First-principles data

compound & system & functional & remark & result \\
\hline
dissociative electron attachment to gas-phase CF$_3$CHFCHF$_2$ yielding H⁻ and CHF$_2$CFCF$_3$ & parent molecule: 1,1,1,2,3,3-hexafluoropropane & ωB97M-V//ωB97X-D3(BJ) & not checked against measurements & thermodynamic energy threshold E$_{thr}$ at 0 K 3.53 eV \\
amorphous indium gallium oxide with an atomic In:Ga ratio of 1:1 & O atom (bonded to 1 In and 2 Ga at 1.86 to 2.15 Å), non-defective cell, melt-quench realization 4 & HSE06 on r²SCAN geometries & such values missed their lab check; a learned potential made the glass & ¹⁷O NMR quadrupolar coupling parameter C_Q 4.39 MHz \\
gallium nitride & nitrogen–nitrogen defect pair (N$_\text{i}$–N$_\text{i}$), charge +2, Cs symmetry, local vibrational mode: the 7th highest of 8 found about its light atoms, shared by the defect's N and N, in a phonon gap & r²SCAN & its lab check passed, but had no case like this; the defect has a further local mode, which wasn't calculated & ¹⁴N → ¹⁵N isotope shift of the harmonic frequency with both defect N atoms substituted -11.6 cm⁻¹ \\
reaction cyclo[CCH2CHCHCHCHCHCH]* → CH2CCHCHCHCHCHCH* on Al-terminated θ-CuAl2(001) & - & harmonic transition-state theory on rev-vdW-DF2 & this method missed its lab check on barriers & log10 of the forward rate constant in s⁻¹ at 200 °C 0.5; log10 of the forward rate constant in s⁻¹ at 300 °C 2.7; log10 of the forward rate constant in s⁻¹ at 400 °C 4.3; log10(k$_{rev}$/s⁻¹) at 300 °C -4.3 \\
Bi-doped 4H-SiC (P6₃mc, 1.56% of Si sites substituted, 7.6×10²⁰ cm⁻³) & charge-neutral periodic doping, quasicubic site bonded to 4 carbon atoms, cell fixed to the undoped r2SCAN lattice, dopant site symmetry 3m, no spin-orbit interaction & HSE06 on r²SCAN geometries & not checked against measurements; another form is close in energy, and other methods may prefer it & doping-induced shift of the lowest level of the split conduction band edge (minority spin) -0.261 eV; minority-spin spectral weight of the lowest CBM sublevel 14 %; minority-spin CB edge shift (doped − undoped), second-lowest split level -0.038 eV; share of the conduction-band-edge spectral weight in its second-lowest split component (minority spin) 66 %; shift on doping of the third-lowest level into which the conduction band edge splits (minority spin) 0.061 eV; spectral weight of the third-lowest level into which the conduction band edge splits (minority spin) 16 % \\
HF/H$_3$O⁺ pathway for Si–O cleavage of the SiO_xN_y model cluster Si(NHSiH$_3$)$_2$(OH)-OSiH$_3$ in water & explicit solvation by 3 extra waters, 1 molar etchant in preassociated form, associative channel & r²SCAN-D4/SMD//B3LYP-D4 & this method missed its lab check; the change with temperature is unreliable & log10(k$_{Eyring}$/s⁻¹) per bond at 80 °C with 1 mol/L pre-associated etchant 6.6 \\
individual Mg adatom on monolayer graphene & - & r²SCAN+rVV10 & this method missed its lab check on barriers & lowest hopping diffusion barrier 0.002 eV \\
an isolated pair of neutral He and Mo atoms & lowest electronic state found, classical scattering by the repulsive part of the potential, He striking Mo at rest, by laboratory energy & scalar-relativistic r²SCAN & not checked against measurements & nuclear stopping cross section per target atom at a projectile energy of 104 eV 12.9 eV Å²; nuclear stopping cross section per target atom at a projectile energy of 313 eV 19.5 eV Å²; nuclear stopping cross section per target atom at a projectile energy of 1042 eV 26.0 eV Å²; nuclear stopping cross section per target atom at a projectile energy of 3125 eV 27.0 eV Å² \\
P on S's site in free-standing monolayer WSSe (Janus 2H) & - & dielectric-dependent range-separated hybrid r²SCAN & such values missed their lab check & donor level (0/+1) above E$_v$ -0.03 eV; donor level (0/+1) below E$_c$ 2.79 eV; (+1/0) charge transition level relative to the vacuum level -6.14 eV; acceptor level (-1/0) above E$_v$ 1.06 eV; acceptor level (-1/0) below E$_c$ 1.70 eV; (0/-1) charge transition level relative to the vacuum level -5.05 eV \\
reaction SbO(OH)(g) + e⁻ → Sb(OH)⁺(g) + O⁻(g) + e⁻ & - & r²SCAN-D4//ωB97X-D3(BJ) & not checked against measurements & thermodynamic energy threshold E$_{thr}$ at 0 K 11.43 eV \\
the aqueous cleavage of the Si-N bond of Si(OH)2-NH in the ring Si(OH)2NH(SiH2NH) (a cluster model of silicon nitride) by HF & 3 further explicit waters, etchant at 1 mol/L, an alternative to the lowest path found, associative path & DLPNO-CCSD(T)/CBS//B3LYP-D4 plus ωB97M-V/SMD solvation & this method missed its lab check; ωB97M-V's Si-N barriers are far below those from measured etch rates & Gibbs free energy of activation ΔG‡ at 25 °C for the greatest climb from the reactants or any previously reached minimum 33.1 kJ mol⁻¹ \\
vacuum-separated ZrO$_2$ (010) slab containing 6 cation planes and constructed from the non-centrosymmetric orthorhombic structure (space group Pca2_1) & 27 Å² surface cell with 2 O chemisorbed on each side in a peroxide configuration, polar along [001] & r²SCAN+rVV10 & not checked against measurements; the k-mesh can miss a band edge & electron affinity measured from the bulk E$_C$ to the mean of the two surface vacuum levels 4.93 eV \\